Simulation summary

Crystal & System & Method & Remark & Result \\
\hline
clean α-Al$_{2}$O$_{3}$(0001) & Si atom (bonded to 3 H and N) of intact adsorbed SiH3(NiPr2), areal coverage of 0.73 per square nanometer & HSE06 ΔSCF on r2SCAN+rVV10 geometries & not checked against measurements; at best metastable, as a reacted form is lower & ΔE$_{B}$(Si 2p3/2) relative to gaseous SiH$_{3}$(NiPr$_{2}$) (reference Si bound to 3 H and N) -0.01 eV \\
dried a-SiO$_{2}$ with strained, exposed Si atoms and 1.4 free OH groups per nm² & Si atom (bonded to 3 C and N) of intact adsorbed SiMe3(NEt2), areal coverage of 0.69 per square nanometer & PBEsol ΔSCF on r2SCAN+rVV10 geometries & not checked against measurements; one small patch, and a learned potential made the glass; the surface is metastable, as it has a lower form & core-level Si 2p3/2 binding-energy shift (relative to Si bonded to N and 3 C in gaseous SiMe3(NEt2)) 1.39 eV \\
bare NiAl(110) & Si atom (bonded to 2 H, and to 2 Ni of the surface) of intact adsorbed SiH2I2, coverage 1.08 per nm² & PBEsol ΔSCF on r2SCAN+rVV10 geometries & not checked against measurements; partly dissociated, with a bond stretched by over 18% & Si 2p3/2 core-level shift (CLS) referenced to Si with 2 H and 2 I neighbors in the free SiH$_{2}$I$_{2}$ molecule, with the adsorbate-free substrate's work function added -2.93 eV \\
bare RuAl(110) & Si atom (in ClSi; bonded to Cl, and to 2 Ru of the surface) of reacted Si2Cl6 (split into Cl3Si2 (on Ru) and 3 × Cl (on Al and Ru)), coverage 1.00 per nm² & r2SCAN ΔSCF on r2SCAN+rVV10 geometries & not checked against measurements; other products may be lower & Si 2p3/2 core-level shift relative to Si bonded to 3 Cl and one Si in gas-phase Si$_{2}$Cl$_{6}$ after adding the work function of the adsorbate-free surface -4.29 eV; initial-state component of the Si 2p3/2 binding-energy shift with respect to Si bonded to 3 Cl and another Si in the free Si$_{2}$Cl$_{6}$ molecule (vacuum-referenced by adding the adsorbate-free surface's work function) -1.35 eV; final-state part of ΔBE(Si 2p3/2) vs. Si bonded to 3 Cl and Si in Si$_{2}$Cl$_{6}$(g) (work function Φ of the adsorbate-free surface added) -2.94 eV \\